Computed values

## MoNbV2C3 [R3m, No. 160]
HSE06 results
calculated electronic band gap: 0.00 eV

## alpha-cristobalite GeO2 [P41212]
evGW@r2SCAN results
calculated electronic band gap: 7.59 eV
observed: GeO2 (rutile, P42/mnm): band gap 4.6 eV

## RbGeTe2 [I4/mcm, No. 140], on the lattice of RbSnTe2
MS1 results
calculated electronic band gap: 0.00 eV

## IrCo5 [P-62m, No. 189], +2.4% shear strain between [1-100] and [0001]
HSE06 results
remark: doubtful: the cell isn't fully relaxed
calculated electronic band gap: 0.00 eV

## C2N2S [Pbca], +3% biaxial strain in the (100) plane, other dimensions held
HSE06+D3(BJ) results
calculated electronic band gap: 5.09 eV

## Au3TeSe3Br [R3m]
r2SCAN+D3(BJ) results
calculated electronic band gap: 0.80 eV

## ZrSHCl [R3m, No. 160]
r2SCAN+D3(BJ) results
calculated electronic band gap: 2.44 eV

## Ga4P3As [I-42m, No. 121], on the lattice of Ga4P3Sb
r²SCAN results
calculated electronic band gap: 1.46 eV
observed: GaP0.75As0.25 (alloy, F-43m): band gap 2.12 eV (300 K, indirect, single-crystal epitaxial film, optical measurement)